According to r2SCAN, La4Rh2Cu (space group Cm, monoclinic) has a volume of 27.5 Å³/atom.

According to r2SCAN, CrIr2 (space group Pnma, orthorhombic) has a volume of 13.6 Å³/atom.

At the r2SCAN level, LiRa2AmO6 (space group Fm-3m, cubic) shows a volume of 15.3 Å³/atom.

According to r2SCAN, VCr6Mn2 (space group C2/m, monoclinic) has a volume of 13.2 Å³/atom.

According to r2SCAN, Fe2CuGa (space group P4/mmm, tetragonal) has a volume of 12.2 Å³/atom.

According to r2SCAN, Ti3Fe4Al (space group P4/mmm, tetragonal) has a volume of 12.4 Å³/atom.

At the r2SCAN level, Mg5In6Al (space group Immm, orthorhombic) shows a volume of 22.4 Å³/atom.

According to r2SCAN, Ba3Ag2PuO9 (space group P-3m1, trigonal) has a volume of 15.2 Å³/atom.

At the r2SCAN level, Sr2Pd4ZnGe3 (space group P-4m2, tetragonal) shows a volume of 19.7 Å³/atom.

According to r2SCAN, Ti2NbMo (space group C2/m, monoclinic) has a volume of 16.9 Å³/atom.

At the r²SCAN+rVV10 level, BaCaMgCl6 (space group P-31c) shows a volume of 28.9 Å³/atom.

According to r²SCAN+U, Li4GaCr3O8 (space group P2/m) has a volume of 8.8 Å³/atom.

At the r²SCAN+rVV10 level, Bi2MoO4(TeO3)2 (space group C2/c) shows a volume of 14.3 Å³/atom.

According to r2SCAN, Ba2PdCu3Ge4 (space group P-4m2, tetragonal) has a volume of 20.4 Å³/atom.

According to r²SCAN+rVV10, LiAgAt2 (space group P3m1, trigonal) has a volume of 36.5 Å³/atom.

According to r2SCAN, CeIrAl (space group Pnma, orthorhombic) has a volume of 19.7 Å³/atom.